With r2SCAN+U, we obtain for CrSnGeO₆ (space group P4₂nm, #102) a hull distance of 61 meV/atom, a D_calc of 6.10 g/cm3 and a ΔEf with SOC of -1.924 eV atom⁻¹.
With r2SCAN meta-GGA, we obtain for AuSbO₄ (space group Cc, #9) a specific heat capacity at constant volume cV (T = 298 K) of 0.295 kJ/(kg K).
With r2SCAN meta-GGA, we obtain for MgB₉N (space group R3̄m, #166) an orientation-averaged linear CTE (1000 K) of 8.0 ppm/°C and an orientation-averaged linear CTE (1300 K) of 8.3 ppm/°C.
Calculations on YSc₃O₆ (space group Ia3̄, #206) with r2SCAN meta-GGA yield an ωLO,max of 702 cm^-1.
Calculations on Ca₂MnAs₂ (space group Cmc2₁, #36) (at 600 K) with r2SCAN meta-GGA yield a lattice contribution to the thermal conductivity parallel to a of 1.9 W/m·K, a κL,b of 1.2 W/m·K and a κ_lat (c axis) of 1.5 W/m·K.
With r2SCAN + SOC, we obtain for ordered Cd₀.₂Zn₀.₈Se₀.₈S₀.₂ (space group Imm2, #44) an intrinsic thermopower at 900 K of -659 uV/K.
Calculations on ScMoO₄ (space group Pbcn, #60) with r2SCAN+U yield a total magnetic moment per atom of 0.0 μB/atom.
Calculations on Ti₃GeN₂ (space group P6₃/mmc, #194) with r2SCAN meta-GGA yield a minimum titanium–nitrogen bond distance d_min of 2.09 Å and a minimum titanium–germanium bond distance d_min of 2.70 Å.
With r2SCAN meta-GGA, we obtain for Sr₃Ga₂N₄ (space group C2/c, #15) a specific heat capacity at constant volume cV (T = 298 K) of 0.408 kJ/(kg K).
With r2SCAN meta-GGA, we obtain for TiPdPtAu (space group I4̄m2, #119) a minimum palladium–gold bond distance d_min of 2.79 Å, a minimum titanium–palladium bond distance d_min of 2.79 Å and a minimum titanium–platinum bond distance d_min of 2.79 Å.
With HSE06 + SOC, we obtain for holes in Y2TeO6 (space group P212121) (remark: The holes are so heavy that they may hop rather than move in bands, which the calculation assumes) a thermopower at room temperature for a doping level of 1e+18 cm⁻³ of 804 uV/K, a thermopower at room temperature for a doping level of 1e+19 cm⁻³ of 605 uV/K, a thermopower at room temperature for a doping level of 1e+20 cm⁻³ of 406 uV/K and a thermopower at room temperature for a doping level of 1e+21 cm⁻³ of 206 uV/K.
Calculations on electrons in Mg₂ZrSnO₆ (space group R3, #146) with HSE06 + SOC yield a thermopower at room temperature for a doping level of 1e+18 cm⁻³ of -400 uV/K, a thermopower at room temperature for a doping level of 1e+19 cm⁻³ of -211 uV/K, a thermopower at room temperature for a doping level of 1e+20 cm⁻³ of -87 uV/K and a thermopower at room temperature for a doping level of 1e+21 cm⁻³ of -62 uV/K.